Simulation summary

Within DFT-PBEsol, the Si5C (100) surface (#119) (5.3 Å thick hydrogen-passivated film) is found to have an ionization potential (IP) of 4.10 eV. Within DFT-PBEsol, C substituting for N (next to 1 Nb and 3 Ti) in NbTiN2 (P3m1) (25% C) is found to have a DOS within ~0.4 eV of EF of 0.657 states/eV per atom. Within DFT (LDA), the neutral P self-interstitial in AlIn3P4 (#215) (supercell of 32 atoms) is found to have a total spin moment per cell of 0.926 μB and a largest atomic spin magnetic moment of 0.191 μB. GeTiO3 (#148) was studied in DFT-PBEsol, where its mean clamped-ion dielectric constant equals 6.186. Within DFT-PBE, a neutral Sb-on-Ga antisite (next to 4 As) in In4Ga2As5Sb (#156) (36-atom supercell, elemental reference states) is found to have a formation energy of 1.37 eV. Within DFT-PBEsol, a neutral Ga vacancy (4-fold site) in inverse spinel MgGa2O4 (Imma) (28-atom cell) is found to have a mean outward displacement of first-shell atoms from the defect site of 0.194 Å and a maximum host-atom displacement of 0.198 Å. Si6GeC2Sn3 (#8) was studied in DFT-PBEsol, where its computed bandgap equals 0.00 eV. Ti2NbCo9 (#65) was studied in SevenNet-l3i5 (machine-learned potential), where its formation enthalpy equals -0.27 eV atom⁻¹.